r²SCAN gives Na3HgF7 (space group P1, #1) an energy of formation of -2.0 eV/atom.

r²SCAN gives ScTaRu2 (space group Fm-3m, #225) a bulk modulus of 220 GPa.